DFT results

r2SCAN+rVV10 gives the band of the Si-O stretch of OH bonded to Si (the higher in wavenumber of 2 such; 2 modes per cell) at the reacting site after the step O-H* + Hf(NEtMe)4 → O-Hf(NEtMe)3* + HNEtMe on a-SiO$_{2}$ (4.1 OH/nm²) (A$_{cell}$ = 1.5 nm²) (remark: one small patch, and a learned potential made the glass; the product may have lower forms) an average length of the stretching bonds of 1.608 Å, a longitudinal interatomic force constant (Cartesian IFC) of the bond of 28.5 eV/Å² and a relative contribution of the named vibration to the band of 69 %.